SevenNet-l3i5 (machine-learned potential) run on In2Ga5P7 in Cm, No. 8, Sn substitutional on In (site 2 of 2), 1/4 substitution finished: substitution energy = 0.33 eV
DFT (PBEsol) run on HfTa3C3 in R3m, No. 160, Ti substitutional on Ta (site 3 of 3), 1/12 substitution finished: substitution energy = -0.08 eV
DFT (r2SCAN) run on BaZnOS in P3m1, No. 156, Cl substitutional on O, 1/9 substitution (remark: doubtful: two programs disagree under PBEsol) finished: substitution energy = 2.92 eV
DFT (r2SCAN) run on Ta4N5 in I4/m, No. 87, P substitutional on N (4-fold site), 1/20 substitution finished: substitution energy = 3.45 eV